Computed values

- TiNbCo4 (F-43m): r²SCAN J_s 0.82 T, spin polarization of the density of states at the Fermi level 45 %
- KCdCrF₆ (No. 163): r²SCAN+U J_s 0.24 T
- Ti₂TaMn₂ (No. 63): r²SCAN J_s 0.041 T, spin polarization of the density of states at the Fermi level -20 %
- Cs₂ScPu₃O₁₂ (No. 166): r²SCAN J_s 0.11 T
- CsCu₂PtCl₈ (No. 148): r²SCAN+rVV10 J_s 0.040 T, spin polarization of the density of states at the Fermi level -100 %
- NiReF₆ (No. 148): r²SCAN+U J_s 0.12 T
- Na₂CrSbTe₄ (No. 10): r²SCAN+rVV10 J_s 0.15 T
- Mn3Pd20P6 (Fm-3m): r²SCAN J_s 0.13 T, spin polarization of the density of states at the Fermi level -8 %
- Ti₄VS₈ (No. 166): r²SCAN J_s 0.049 T, spin polarization of the density of states at the Fermi level -89 %
- V₃Cl₈ (No. 12): r²SCAN+U+rVV10 J_s 0.33 T
- Ba7In10 (R-3m): r²SCAN J_s 0.011 T, spin polarization of the density of states at the Fermi level 22 %
- Cs₂Hg₂F₇ (No. 2): r²SCAN J_s 0.051 T